Computed values

tetragonal MgHf₃Pd₁₂ (P4/mmm, tetragonal), neutral hafnium-site vacancy (site 2 of 2), 32 atoms per supercell, pure elements as reference by OFR2 (remark: doubtful: it includes the strain energy of another functional's geometry) => defect formation enthalpy ΔH_f 5.46 eV
tetragonal Mg₂HfIn (P4/mmm, tetragonal), neutral magnesium-site vacancy, 32 atoms per supercell, pure elements as reference by hybrid DFT (HSE06) (remark: doubtful: it includes the strain energy of another functional's geometry) => defect formation enthalpy ΔH_f 1.57 eV
monoclinic Sc₃Cu₆Ga₅ (C2/m, monoclinic), neutral interstitial scandium, 28 atoms per supercell, pure elements as reference by DFT (LDA) (remark: doubtful: it includes the strain energy of another functional's geometry) => defect formation enthalpy ΔH_f 0.17 eV
hexagonal BaSb (P-62m, hexagonal), neutral antimony-site vacancy (site 1 of 2), 36-atom supercell, Ba-rich conditions by DFT (PBEsol) (remark: doubtful) => defect formation enthalpy ΔH_f -0.60 eV
cubic TbNi₄Au (F-43m, cubic), neutral gold antisite on the nickel site, 24 atoms per supercell, pure elements as reference by DFT (PBEsol) => defect formation enthalpy ΔH_f 0.06 eV
monoclinic Sr₆SeTe₅ (C2/m, monoclinic), neutral selenium antisite on the tellurium site (site 3 of 3), 36 atoms per supercell, pure elements as reference by optB86b-vdW (remark: doubtful: it includes the strain energy of another functional's geometry) => defect formation enthalpy ΔH_f -0.52 eV
tetragonal CaPd₂Ag₄ (I4/mmm, tetragonal), neutral palladium-site vacancy, 28 atoms per supercell, pure elements as reference by DFT (PBEsol) => defect formation enthalpy ΔH_f 1.60 eV
monoclinic Ta₂Nb₄C₃ (Cm, monoclinic), neutral tantalum-site vacancy (site 2 of 2), 27 atoms per supercell, pure elements as reference by DFT (PBEsol) => defect formation enthalpy ΔH_f 5.19 eV
triclinic CaAg₁₁Zn (P-1, triclinic), neutral silver-site vacancy (next to 9 Ag, 2 Ca and 1 Zn), 26 atoms per supercell, pure elements as reference by DFT (PBEsol) => defect formation enthalpy ΔH_f 0.95 eV
hexagonal LaFe (P6₃/mmc, hexagonal), neutral lanthanum-site vacancy, 32-atom supercell, Fe-rich conditions by DFT (PBEsol) => defect formation enthalpy ΔH_f 3.07 eV
cubic IrPtSi (F-43m, cubic), neutral interstitial silicon, 48 atoms per supercell, pure elements as reference by DFT (PBEsol) (remark: doubtful) => defect formation enthalpy ΔH_f -0.19 eV
Ba2OsH6 (Fm-3m), neutral Os vacancy, 36-atom cell, from the pure elements by DFT (PBEsol) => defect formation enthalpy ΔH_f 5.56 eV